{"compound": "amorphous In-Zn oxide (In:Zn = 1:5)", "system": "O atom (bonded to 1 In and 3 Zn; 2.44 Å from the defect) at an O vacancy with one H 2.2 Å away (charge -1; as H on metal; the missing O was bonded to 4 Zn; the metals nearest to the vacant site are Zn at 1.6 Å, Zn at 1.6 Å, Zn at 1.9 Å, Zn at 2.3 Å and Zn at 3.4 Å)", "method": "r²SCAN", "remark": "not checked against measurements; a learned potential made the glass; it may ionize in a larger cell; metals trap two of the electrons, and in HSE06 such forms are almost never as stable as charge +1; without the cell's charged background, about 0.2 eV higher per unit of positive charge; with the core hole its sign may differ", "initial-state O 1s binding-energy shift (relative to its element's mean in the defect-free film) [eV]": -0.35, "initial-state O 1s binding-energy shift (relative to the same atom without the defect) [eV]": -0.18}
{"compound": "In-Zn-O in the amorphous phase (In:Zn at. ratio 1:2)", "system": "O atom (bonded to 2 In and 2 Zn; 3.17 Å from the defect) at an O vacancy with one H 2.6 Å away (charge -1; as H on metal; the missing O was bonded to 2 In and 1 Zn; the metals nearest to the vacant site are Zn at 1.7 Å, In at 1.7 Å, In at 1.9 Å, In at 3.2 Å and Zn at 3.7 Å)", "method": "r²SCAN", "remark": "such values missed their lab check; a learned potential made the glass; metals trap two of the electrons, and in HSE06 such forms are almost never as stable as charge +1; the sign means little, as η is near 1", "quadrupole coupling C_Q of ¹⁷O [MHz]": 0.97, "field-gradient asymmetry η": 0.94}
{"compound": "Y-doped monoclinic Hf0.75Zr0.25O2 (P21/c) with Y on 12.5% of cation sites and charge-compensating vacancies on 3.12% of O sites", "system": "fully relaxed, single Hf21Zr7Y4O62 SQS", "method": "r²SCAN+rVV10", "remark": "not checked against measurements", "mean optical permittivity": 4.51}
{"compound": "hydroxylated α-cristobalite SiO2(101) (single silanols, 4.9 OH/nm²)", "system": "band of the antisymmetric C-H stretch of CH3 bonded to Al (8 modes per cell) at the reacting site after the step O-SiMe3* + Al2Me6 → O-Al2Me5* + SiMe4 (earlier: SiMe3(NMe2) binds at O-H and loses NMe2 as HNMe2), lateral cell size 1.6 nm²", "method": "r²SCAN+rVV10", "remark": "the product may have lower forms", "mean length of the stretching bonds [Å]": 1.096, "Cartesian force constant between the bond's two atoms (along the bond) [eV/Å²]": 29.6}